Calculated properties

DFT (PBE) run on ordered InSb0.25As0.75 (P-43m, cubic) finished: ΔH_mix relative to InAs (F-43m) and InSb (F-43m) = 17.09 meV/atom